Computed values

According to RPBE ΔSCF on r2SCAN+rVV10 geometries, a C atom (bonded to O and Co, and to 3 Ru of the surface; one of 4 alike) of intact adsorbed dicobalt hexacarbonyl tert-butylacetylene on clean Ru(0001) (adsorbed at an areal density of 0.63/nm²) (remark: not checked against measurements; partly dissociated, with a bond stretched by over 18%) has a core-level C 1s binding-energy shift (relative to C bonded to O and Co in gaseous CCTBA, a mean over 6 such atoms, after adding the adsorbate-free surface's work function) of -2.77 eV.
At the r2SCAN ΔSCF on r2SCAN+rVV10 geometries level, a C atom (in C6H15O3Si; bonded to 2 H, O and C; one of 3 alike) of reacted Si(OEt)4 (split into C6H15O3Si (on Hf and O) and C2H5O (on Hf)) on fluorinated m-HfO<sub>2</sub>(001) with 7.6 bridging F/nm² (adsorbed at an areal density of 0.95/nm²) (remark: not checked against measurements; one of several forms of this termination; the surface is metastable, as it has a lower form; other products may be lower) shows a shift in C 1s binding energy relative to C bonded to 2 H, O and C in gas-phase Si(OEt)4 (TEOS) of 0.19 eV, an initial-state part of the C 1s shift (relative to C bonded to 2 H, O and C in gaseous Si(OEt)4) of 1.18 eV and a final-state (screening) part of the C 1s shift (relative to C bonded to 2 H, O and C in gaseous Si(OEt)4) of -0.99 eV.
At the r2SCAN ΔSCF on r2SCAN+rVV10 geometries level, a C atom (bonded to O and Mo, and to Pt of the surface; one of 3 alike) of intact adsorbed Mo(CO)6 on bare Pt(111) (coverage 0.94 per nm²) (remark: not checked against measurements; at best metastable, as a reacted form is lower) shows a C 1s core-level shift (work function of the adsorbate-free surface added) with respect to C bound to O and Mo in gaseous molybdenum hexacarbonyl of -1.67 eV, an initial-state part of the C 1s shift (relative to C bonded to O and Mo in gaseous hexacarbonylmolybdenum, after adding the adsorbate-free surface's work function) of 1.03 eV and a final-state (screening) part of the C 1s shift (relative to C bonded to O and Mo in gaseous hexacarbonylmolybdenum, after adding the adsorbate-free surface's work function) of -2.70 eV.
According to r2SCAN ΔSCF on r2SCAN+rVV10 geometries, a C atom (bonded to 2 C and Co, and to Ge of the surface) of intact adsorbed dicobalt hexacarbonyl tert-butylacetylene on clean Ge(100)-p(2×2) with buckled dimers (adsorbed at an areal density of 0.78/nm²) (remark: not checked against measurements; partly dissociated, with a bond stretched by over 18%) has a core-level C 1s binding-energy shift (relative to C bonded to 2 C and 2 Co in gaseous CCTBA) of -1.67 eV, an initial-state part of the C 1s shift (relative to C bonded to 2 C and 2 Co in gaseous CCTBA) of 0.21 eV and a final-state (screening) part of the C 1s shift (relative to C bonded to 2 C and 2 Co in gaseous CCTBA) of -1.88 eV.
At the PBEsol ΔSCF on r2SCAN+rVV10 geometries level, a C atom (bonded to H, 2 C and Ru; one of 5 alike) of intact adsorbed (2,4-dimethylpentadienyl)(ethylcyclopentadienyl)ruthenium on dehydrated amorphous SiO<sub>2</sub> with strained, exposed Si sites and 1.4 free OH/nm² (adsorbed at an areal density of 0.69/nm²) (remark: not checked against measurements; one small patch, and a learned potential made the glass; the surface is metastable, as it has a lower form) shows a core-level C 1s binding-energy shift (relative to C bonded to H, 2 C and Ru in gaseous Ru(EtCp)(dmpd), a mean over 5 such atoms) of 1.85 eV.
According to HSE06 ΔSCF on r2SCAN+rVV10 geometries, a C atom (in CH3AlCl; bonded to 3 H and Al) of the adsorbed product of the step O-H* + AlMe2Cl → O-AlMeCl* + CH4 on surface-hydroxylated m-ZrO<sub>2</sub>(001) (7.5 OH_br/nm²) (adsorbed at an areal density of 0.93/nm²) (remark: not checked against measurements; the product may have lower forms) has a ΔBE(C 1s) vs. C bonded to 3 H and Al in AlMe2Cl(g) of -1.92 eV.
At the RPBE ΔSCF on r2SCAN+rVV10 geometries level, a C atom (bonded to 3 H and C; one of 3 alike) of intact adsorbed tBuOH on clean NiSi(010) slab (Miller indices referred to the Pnma cell with b shortest) (adsorbed at an areal density of 0.89/nm²) (remark: not checked against measurements; the thin slab distorts; the surface is metastable, as it has a lower form; the hole is probably overscreened in this small cell) shows a core-level C 1s binding-energy shift (relative to C bonded to 3 H and C in gaseous tBuOH, after adding the adsorbate-free surface's work function) of -0.47 eV.
According to r2SCAN ΔSCF on r2SCAN+rVV10 geometries, a C atom (bonded to 3 H and C) of intact adsorbed EtCOOH on bare cubic TaN(100), distorted (coverage 0.65 per nm²) (remark: not checked against measurements; the thin slab distorts; the surface is metastable, as it has a lower form; the slab is probably too thin, so it may be 0.4 eV off; at best metastable, as a reacted form is lower) has a ΔBE (C 1s, adsorbate-free surface WF added) vs. C bonded to 3 H and C in EtCOOH gas of -1.74 eV, an initial-state part of the C 1s shift (relative to C bonded to 3 H and C in gaseous EtCOOH, after adding the adsorbate-free surface's work function) of 0.59 eV and a final-state (screening) part of the C 1s shift (relative to C bonded to 3 H and C in gaseous EtCOOH, after adding the adsorbate-free surface's work function) of -2.33 eV.